First-principles data

crystal & case & theory & remark & result \\
\hline
AlN(0001) slab with its topmost Al atoms present as 75% Al–OH and 25% Al–H$_{2}$O & band of the O-H stretch of hydrogen-bonded OH2 bonded to Al (the highest in wavenumber of 6 such; one mode per cell), 1.0 nm² surface cell & r²SCAN+rVV10 & the slab has an unscreened polarization field; noisy force constants & Cartesian force constant of the bonded pair projected onto the bond axis 37.7 eV/Å² \\
OH-terminated amorphous SiO$_{2}$ (4.1 OH nm⁻²) & band of the C-H stretch of CH3 bonded to N (one mode per cell) at the reacting site after the step O-H* + SiMe3(NMe2) → O-SiMe2(NMe2)* + CH4, 1.5 nm² surface cell & r²SCAN+rVV10 & one small patch, and a learned potential made the glass; noisy force constants; the product may have lower forms & Cartesian force constant of the bonded pair projected onto the bond axis 29.4 eV/Å² \\
hydroxylated β-Ga$_{2}$O$_{3}$(010) surface with 5.8 terminal and 5.8 bridging OH groups per nm² & band of the O-H stretch of weakly hydrogen-bonded OH bonded to Ga (2 modes per cell), 1.4 nm² surface cell & r²SCAN+rVV10 & noisy force constants & Cartesian force constant of the bonded pair projected onto the bond axis 47.9 eV/Å² \\
fluorinated anatase TiO2(101), with 5.2 terminal F and 5.2 bridging F per nm² & band of the Ti-F stretch of F bonded to Ti (one mode per cell), 1.2 nm² surface cell & r²SCAN+rVV10 & noisy force constants & Cartesian force constant of the bonded pair projected onto the bond axis 25.8 eV/Å²; contribution of the assigned motion to the band 80 % \\